fluorine-terminated m-HfO2(-111) with a F surface density of 18.3 nm⁻², reaction Hf(acac)* + 3 F* → Hf vacancy + HfF3(acac)(g) at a top Hf atom (originally bonded to already come out onto the surface, 6.3 Å from its site, and has 6 F), on a reconstructed surface, cell area 1.31 nm² by RPBE//r2SCAN+rVV10 (remark: not checked against measurements; the surface has many rebuilt forms, and lower ones may exist; the surface is metastable, as it has a lower form) => desorption energy (E_des) of the etch product 0.64 eV
P-4m2 Si3Ge containing P_Si substitutional defects at 2.5×10²⁰ cm⁻³ (0.694% of all Si sites), ordered alloy, periodic array of neutral dopants, site beside 4 Si, at the undoped r2SCAN lattice, site symmetry -42m, no spin-orbit coupling by TASK on r2SCAN geometries (remark: the same calculation in HSE06 missed its lab check; another form is close in energy, and other methods may prefer it) => m*_opt (undoped host, rigid bands, same electron concentration) 0.448 m0, unscreened Drude plasma frequency of the pure host with equivalent rigid-band electron doping 0.880 eV
pristine (0001) facet of α-phase Al2O3, surface Al atom (bonded to 3 O, and to Cl of the adsorbate; 0.4 Å above the adsorbate-free surface's top heavy atom; one of 2 alike) beside the adsorbed product of the step HfCl3* → HfCl2* + Cl* (earlier: HfCl4 dissociates at its bond to Cl), surface concentration Γ = 0.73 nm⁻² by r2SCAN on r2SCAN+rVV10 geometries (remark: the product may have lower forms) => ground-state Bader charge of Al 2.46 e, Bader charge on core-ionised Al, counting the hole's positive charge 2.88 e, spread of initial-state Al 2p3/2 binding-energy shifts over like sites (maximum minus minimum) 0.24 eV
electron-induced dipolar dissociation of gaseous IrO2F into O⁻ and IrOF⁺ by B2GP-PLYP-D3(BJ)//ωB97X-D3(BJ) (remark: not checked against measurements; spin-contaminated) => thermodynamic energy threshold E_thr at 0 K 13.98 eV
Si(100)-(2×1):H with one H per dimer atom, reaction Si-H* + BuPO3H2 → Si-O2P(OH)Bu* + H2 (BuPO3H2 = butylphosphonic acid), 1.18 nm² supercell, gas pressure 10 Pa by transition-state theory on HSE06-D3(BJ)//r2SCAN+rVV10 (remark: r2SCAN+rVV10 missed its lab check on sticking probabilities) => Arrhenius activation energy for reaction from the adsorbed state (250 °C) 0.77 eV, common logarithm of the forward reaction rate coefficient (per second, from the adsorbed state) at 250 °C 4.2, log kb (base 10, backward reaction, s⁻¹) at 250 °C -1.9, log10 of the reaction probability at 250 °C -7.6
bare RuAl(110), O atom (bonded to H and C, and to Ru of the surface) of intact adsorbed MeOH, coverage 1.00 per nm² by PBEsol ΔSCF on r2SCAN+rVV10 geometries (remark: not checked against measurements) => core-level O 1s binding-energy shift (relative to O bonded to H and C in gaseous MeOH, after adding the adsorbate-free surface's work function) -1.00 eV
the gas-phase dissociative ionization e⁻ + AgCl(CNMe) → Ag(CNMe)⁺ + Cl + 2 e⁻, CNMe: methyl isocyanide by PBE0-D3(BJ)//ωB97X-D3(BJ) (remark: not checked against measurements) => thermodynamic energy threshold E_thr at 0 K 9.98 eV
reaction Ir(MeCp)(cod)* + O* → Ir(cod)* + cyclo[C(CH3)(O)CHCHCHCH]* on Ir(211), cod: 1,5-cyclooctadiene by rev-vdW-DF2 (remark: this method puts whole depositions too far uphill) => reaction energy with each species adsorbed separately -0.70 eV
dissociative electron attachment to gas-phase RuClBr2 yielding Br⁻ and RuClBr by B2GP-PLYP-D3(BJ)//ωB97X-D3(BJ) (remark: not checked against measurements) => thermodynamic energy threshold E_thr at 0 K -1.18 eV
K adatom on a freestanding 2H-MoTe2 monolayer by r2SCAN+rVV10 (remark: depends on the cell's size; a carrier spreads over the cell; such values missed their lab check) => (+1/0) defect level above the top of the valence band 0.88 eV, donor ionization energy (+1/0) 0.30 eV, absolute (+1/0) transition level (vacuum level = 0) -4.20 eV
isolated system of two neutral iron atoms, lowest state found, referenced to the free atoms by scalar-relativistic PBE0 (remark: not checked against measurements) => interatomic potential at 0.25 Å 7364.9 eV, interatomic potential at 0.3 Å 4734.0 eV, interatomic potential at 0.35 Å 3213.4 eV, interatomic potential at 0.4 Å 2279.2 eV, interatomic potential at 0.45 Å 1593.8 eV, interatomic potential at 0.5 Å 1106.6 eV
IGZO (space group P2/m), oxygen–indium divacancy (VO–VIn), In and O sites in an ordered cation arrangement, the In site with 6 O neighbours (mean distance 2.19 Å), the O site with 3 In + 1 Zn (mean distance 2.12 Å), net moment of 1 μB in charge state 0 and 0 μB in charge state -1 by HISS (remark: such values missed their lab check) => luminescence band width at 0 K for capture of an electron by the defect with charge 0 0.53 eV